vdW-DF-cx gives LiVNBr (P-6m2) (at 4 GPa) a net magnetic moment of 0.08 μB/atom.